DFT results

With PBEsol, we obtain for the (001) surface of Zn2Te3O8 (C2/c) (5.8 Å film) an E_vac − E_CBM of 2.54 eV. Calculations on the (111) surface of Mn3Ge (Pm-3m) (4.1 Å film) with PET-OMat-S (machine-learned potential) yield a surface energy σ of 1.66 J m-2. With PBE, we obtain for Mg2SnGeO4 (Pm) a static dielectric constant ε0 of 11.9. Calculations on the (001) surface plane of low cristobalite (silica) (7.1 Å film) with LDA yield a calculated energy gap of 4.28 eV. In the lab, bulk SiO2 (quartz, P3121) shows a band gap of 9.0 eV (approximate).